[r²SCAN] tetragonal FeCoScGe2 (No. 119): unit-cell edge length a = 3.885 Å, c-axis lattice parameter = 9.714 Å
[HSE] tetragonal Ni2MgSi2 (No. 139), In-on-Si substitution (In_Si), on 1 of 10 sublattice sites: average DOS within approximately ±0.4 eV of the Fermi level = 0.379 states/eV per atom
[PBEsol+D3(BJ)] wurtzstannite ZnCu2GeS4, Pb-on-Cu substitution (Pb_Cu), on 1 of 8 sublattice sites: computed largest gap near EF = 0.381 eV, computed ε(lowest unoccupied) − ε(highest occupied) = 0.000 eV [experiment: undoped ZnCu2GeS4 (orthorhombic, Pmn21): band gap 2.1 eV]
[PET-OMat-S (machine-learned potential)] trigonal Zn2MgN2 (No. 164), (11-20) surface, thickness t = 5.0 Å: γ_surf = 1.61 J/m2
[WC] monoclinic SiO2 (No. 5), Se-on-Si substitution (Se_Si) (site 4 of 4), dopant: Se, 12.5%: computed largest gap near EF = 3.626 eV, computed ε(lowest unoccupied) − ε(highest occupied) = 3.626 eV [experiment: undoped SiO2 (amorphous, fused silica): band gap 9.0 eV (298 K)]
[GGA-PBEsol] hexagonal Ni5Pd (No. 189), (10-10) surface, thickness t = 15.1 Å: work function φ = 4.68 eV
[r²SCAN] tetragonal Y4Mg5Sr (No. 123), neutral Mg-site vacancy (V_Mg) (site 1 of 3), 40-atom supercell: average outward displacement of the defect's nearest neighbors = -0.022 Å, largest displacement of a host atom = 0.101 Å
[HISS] hexagonal GaNiV (No. 194), neutral Ga-on-Ni antisite defect (Ga_Ni), 36-atom supercell: average DOS within approximately ±0.4 eV of the Fermi level = 0.401 states/eV per atom
[GGA-PBEsol] tetragonal AlLa2Si2 (No. 127), neutral La-site vacancy (V_La), vs. pure elements, 30 atoms/cell: formation energy E_f = 3.51 eV
[r²SCAN] trigonal InY3Mg2 (No. 164): average DOS within approximately ±0.2 eV of the Fermi level = 0.800 states/eV per atom
[HSE] monoclinic Ti6C5F (No. 12), N-on-C substitution (N_C) (site 2 of 3), on 1 of 20 sublattice sites: ΔE_sub = -1.65 eV
[SevenNet-0 (machine-learned potential)] tetragonal GaIn4Ti5 (No. 123): Voigt–Reuss–Hill shear modulus = 20.05 GPa, VRH-averaged elastic modulus E = 56.46 GPa, elastic stiffness constant C11 = 108.0 GPa, elastic stiffness constant C12 = 97.14 GPa, elastic stiffness constant C13 = 91.94 GPa, elastic stiffness constant C33 = 148.8 GPa
[N12] trigonal SnMo3S7Te (No. 156), Cr-on-Mo substitution (Cr_Mo) (site 1 of 3), on 1 of 9 sublattice sites: average DOS within approximately ±0.4 eV of the Fermi level = 0.150 states/eV per atom, total magnetic moment per cell = 0.000 μB, maximum spin magnetic moment on a single atom = 0.011 μB
[HISS] tetragonal Ni2PdCo (No. 119), (100) surface, thickness t = 8.9 Å (remark: doubtful: the cells may be in different spin or electronic states, so their differences needn't come from the stated change): magnetization M = 1.02 μB/atom
[r²SCAN] MoAg2Br6, neutral Ag-on-Mo antisite defect (Ag_Mo) in a sheet, 36-atom supercell: average DOS within approximately ±0.4 eV of the Fermi level = 0.620 states/eV per atom, degree of spin polarisation around EF = 55.06 %, total magnetic moment per cell = 3 μB, maximum spin magnetic moment on a single atom = 1.898 μB
[HSE] trigonal HfCdN2 (No. 156): reciprocal of the direction-averaged inverse hole effective mass = 0.405 m₀
[r2SCAN+D3(BJ)-ATM] ilmenite-type ZnSiO3 (R-3), (11-20) surface, 7.1 Å film: CBM depth below vacuum = 3.73 eV
[r²SCAN] TlCdZrF7 (Cmcm), neutral Tl-on-Zr antisite, 40-atom cell: total magnetic moment per cell = 1 μB, maximum spin magnetic moment on a single atom = 0.201 μB
[HSE] tetragonal MnPd2Te4 (No. 141), Se-on-Te substitution (Se_Te), on 1 of 16 sublattice sites: average DOS within approximately ±0.4 eV of the Fermi level = 0.484 states/eV per atom, degree of spin polarisation around EF = -12.72 %, total magnetic moment per cell = 13.53 μB, maximum spin magnetic moment on a single atom = 4.079 μB
[GGA-PBEsol] Sr2Pt2SiGe5 (Amm2): average DOS within approximately ±0.4 eV of the Fermi level = 0.320 states/eV per atom
[HISS] CdP2 (Pna21), Sc substituting for Cd, 1 in 16 (remark: doubtful): computed largest gap near EF = 1.162 eV [experiment: undoped CdP2 (phase not stated): band gap 2.02 eV]
[GGA-PBEsol] trigonal AlBNP (No. 156), Si-on-B substitution (Si_B), on 1 of 9 sublattice sites (remark: doubtful): total magnetic moment per cell = 0.159 μB, maximum spin magnetic moment on a single atom = 0.004 μB
[rVV10+SOC] tetragonal UNI (No. 129), sheet, number of layers: 1 (remark: doubtful): average DOS within approximately ±0.2 eV of the Fermi level = 0.987 states/eV per atom
[HSE] orthorhombic Cu2BaSi (No. 59), (010) surface, thickness t = 13.1 Å (remark: doubtful: it includes the strain energy of another functional's geometry): γ_surf = 0.80 J/m2
[r²SCAN] Cr3W, (110) film, ≈8 Å thick, Cr → Mo substitution at the outermost Cr sites: average DOS within approximately ±0.2 eV of the Fermi level = 0.898 states/eV per atom
[r²SCAN] hexagonal Mo2WSe2Te4 (No. 187), P-on-Te substitution (P_Te) (site 2 of 2), on 1 of 16 sublattice sites (remark: doubtful: the moment doesn't fit the electron count, so bands are partly filled on this k-mesh): total magnetic moment per cell = 0.625 μB, maximum spin magnetic moment on a single atom = 0.111 μB
[rev-vdW-DF2] hexagonal TiPo (No. 194): average DOS within approximately ±0.4 eV of the Fermi level = 1.040 states/eV per atom
[r²SCAN] tetragonal AlTa2O6 (No. 136), (100) surface, thickness t = 4.6 Å: mean nearest-neighbor separation = 1.849 Å, z_max − z_min of the slab's atomic positions = 4.611 Å, smallest interatomic separation = 1.801 Å
[PET-OMat-S (machine-learned potential)] hexagonal Al3Pd2PtZr3 (No. 189), (10-10) surface, thickness t = 17.9 Å: γ_surf = 1.73 J/m2
[HISS] rhombohedral Ni3Co6MoTi2 (No. 160), neutral Mo-on-Co antisite defect (Mo_Co) (next to 6 Co, 1 Mo, 2 Ni and 3 Ti), 36-atom supercell: average DOS within approximately ±0.4 eV of the Fermi level = 0.400 states/eV per atom
[optB88-vdW] monoclinic Ti4CN3 (No. 13) (remark: doubtful: it includes the strain energy of another functional's geometry): formation enthalpy = -1.80 eV/atom
[r2SCAN+SOC] orthorhombic PdRa2O3 (No. 71), (001) surface, thickness t = 20.2 Å: ionisation energy = 2.02 eV